Crystal	Symmetry	Case	Method	Remark	Result
Hf4 Ni1 Zn1	Cmmm, No. 65	with the lattice vectors of Hf$_{4}$PdZn	HSE06	-	computed band gap E$_{g}$ 0.00 eV
Cl3 P1 Sr3	Pm-3m, No. 221	-	GLLB-SC	-	hole effective mass (harmonic mean over directions) 0.580 m_e
CuAgSe4O10	P-1	-	LDA+U	-	computed band gap E$_{g}$ 0.00 eV
Al1 In2	P4/mmm, No. 123	-	SCAN	doubtful	mean Fermi velocity ⟨v$_{F}$⟩ 9.814 10⁵ m/s